We ran optB88-vdW on Sn4SiSe10 (P-3m1) and found that its volume is 26.4 Å³/atom.
When ordered Si0.5Ge2.5N4 (Pm) (+0.75% (010) biaxial strain) is calculated with PET-OMat-S (machine-learned potential), the volume is 12.5 Å³/atom.
When CaI2 (P42/mnm) is calculated with GGA-PBE, the volume is 43.6 Å³/atom.
When FeNi2 (Cmmm) is calculated with GGA-PBE, the volume is 11.2 Å³/atom.